Calculated properties

Crystal	Case	Method	Remark	Co-adsorption energy of both molecules before reaction (negative if bound) [eV]	Reaction energy (from the separated reactants to the separated products) [eV]	Reaction energy (from the separated reactants to the adsorbed products, before desorption) [eV]	Desorption energy of both gaseous products [eV]
α-SiO<sub>2</sub> (quartz) (10-10) with 7.6 vicinal Si–OH per nm²	etch step (*O)SiF3 + HF(g) + HF(g) → *OH + HF(g) + SiF4(g) (HF breaking the last Si-O back bond, with a second HF as the proton's relay; once the site has reacted with 2 HF), simulation cell of 1.31 nm²	HSE06-D3(BJ)//r2SCAN+rVV10 with a CCSD(T) cluster correction	not checked against measurements	-1.05	-0.21	-0.70	0.49